1. F-covered SiO2(0001) (α-quartz, 9.7 F/nm²), etch step (*O)SiF3 + HF(g) + NH3(g) → *OH + NH3(g) + SiF4(g) (HF breaking the last Si-O back bond, with NH3 as the proton's relay; once the site has reacted with 1 HF), 1.44 nm² cell: HSE06-D3(BJ)//r²SCAN+rVV10 (remark: not checked against measurements) combined adsorption energy E_ads of both molecules in the pre-reaction complex (negative if favourable) -0.79 eV, reaction energy ΔEr (free reactants → free products) -0.09 eV, adsorbed product complex energy with respect to the isolated reactants -1.22 eV, total desorption energy of the two gaseous products 1.13 eV
2. amorphous Si3N4 with 4.3 NH2 and 4.3 NH per nm², etch step (*N)2(*NH)Si(NH2) + HF(g) + H2O(g) → (*N)2SiF(NH2)···*NH2 + H2O(g) (HF adding across the Si-N back bond (to *NH), with H2O as the proton's relay), at the Si that starts bonded to N at 1.71, N at 1.71, N at 1.81 and N at 1.85 Å, 1.16 nm² cell: HSE06-D3(BJ)//r²SCAN+rVV10 (remark: not checked against measurements; one patch of a glass that a learned potential made; one site of one small amorphous model; the surface is metastable, as it has a lower form) combined adsorption energy E_ads of both molecules in the pre-reaction complex (negative if favourable) -1.69 eV